When C on Si's site next to Pt on Si's site in diamond cubic Si in Fd-3m (charge -1, spin 1/2, about Cs symmetry, nucleus: Si with 1 Pt at 2.34 Å and 3 Si at 2.36 to 2.41 Å, 2.34 Å from the atom with the most spin, mean of 2 alike) is calculated with HSE06, the local spin population from Voronoi analysis is 0.049 electrons, the PAW-sphere s spin population of the atom is 0.003 electrons, the l = 1 component of the spin population in the atom's PAW sphere is 0.009 electrons and the d-projected spin magnetization within the atom's PAW sphere is 0.003 electrons.
We ran DD-PBE0 on HSE06 geometries on the hydrogen interstitial (H_i) in polar orthorhombic hafnium dioxide in Pca2_1 (charge 0, spin 1/2, about C1 symmetry, nucleus: Hf with 7 O at 2.08 to 2.25 Å and 1 H at 2.54 Å, 2.54 Å from the atom with the most spin) (remark: this charge is never the stable one; the electron may be partly the host's own) and found that its local spin population from Voronoi analysis is 0.181 electrons.
When a pair made of carbon-site oxygen and carbon-site oxygen (O_C–O_C) in 4H-silicon carbide (4H polytype, charge +1, spin 1/2, on the hexagonal site of C and the hexagonal site of C, about C1 symmetry, nucleus: Si with 3 C at 1.87 to 1.88 Å, with the most spin) is calculated with PBEsol on HSE06 geometries (remark: this charge is never the stable one), the local spin population from Voronoi analysis is 0.320 electrons.